Calculated properties

At the r2SCAN molecular dynamics level, one impact of a neutral 25 eV Ar atom on α-quartz SiO2(0001) with 9.7 geminal silanols per nm², after 9.7 exchanges per nm² of OH for Cl (incident along the normal, aimed at a point 0.1 Å from the highest Si atom, on a line that passes 1.31 Å from Cl 1.5 Å above the top and 0.10 Å from Si at the top, slab at 0 K, depths below the host's highest atom, negative above it) (remark: one trajectory, not a mean) shows a substrate kinetic energy Ek at 36.6 fs of 9.26 eV, a substrate kinetic energy Ek at 50.6 fs of 9.81 eV, a substrate kinetic energy Ek at 65.7 fs of 9.00 eV, a substrate kinetic energy Ek at 83.2 fs of 9.28 eV, a substrate kinetic energy Ek at 101.2 fs of 6.23 eV and a substrate kinetic energy Ek at 143.2 fs of 7.72 eV.
According to r2SCAN molecular dynamics, one impact of a neutral 25 eV He atom on rearranged a-Si3N4 + F + NH system (along the normal, straight-in line passing 1.77 Å from H (z = +0.7 Å) and 1.30 Å from N (z = 0), z from the top, slab at 0 K, depth convention positive below the host's highest atom) (remark: one trajectory, not a mean; a learned potential made the glass) has a substrate kinetic energy Ek at 111.1 fs of 5.03 eV.
At the r2SCAN molecular dynamics level, one impact of a neutral 50 eV Ar atom on pristine tungsten (110) surface (incidence angle 75° from the surface normal, impact parameters 1.83 and 1.43 Å to two top-layer W atoms, slab at 0 K, depth measured from the topmost host atom, positive inward) (remark: one trajectory, not a mean) shows a substrate kinetic energy Ek at 0.8 fs of 0.00 eV, a substrate kinetic energy Ek at 5 fs of 0.00 eV, a substrate kinetic energy Ek at 9.2 fs of 0.00 eV, a substrate kinetic energy Ek at 13.4 fs of 0.00 eV, a substrate kinetic energy Ek at 17.6 fs of 0.00 eV and a substrate kinetic energy Ek at 21.8 fs of 0.00 eV.